We ran r2SCAN+rVV10 on gray As [R-3m] and found that its shear modulus G is 28 GPa and its E-modulus is 70 GPa. Measurements on it find a Young's modulus of 75.8 GPa.